First-principles data

the GdTaO4 (11-1)/hexagonal ZnS (10-10) heterointerface was studied in r2SCAN+rVV10 with HSE06 band edges (remark: 4f levels left out), where its valence offset (film less substrate) equals -2.02 eV and its conduction offset (film less substrate) equals 0.139 eV.
the trigonal La2O3 (0001)/Lu2O3 (110) heterointerface was studied in r2SCAN+rVV10 with HSE06 band edges, where its valence offset (film less substrate) equals 0.383 eV and its conduction offset (film less substrate) equals -0.0585 eV.
the PdS (101)/BeSe (110) heterointerface was studied in r2SCAN+rVV10 with HSE06 band edges, where its valence offset (film less substrate) equals 0.449 eV and its conduction offset (film less substrate) equals -2.01 eV.
the InGaP2 (100) [zincblende (110)]/CuGaSe2 (110) heterointerface was studied in r2SCAN+rVV10 with HSE06 band edges, where its valence offset (film less substrate) equals -0.0477 eV and its conduction offset (film less substrate) equals 0.369 eV.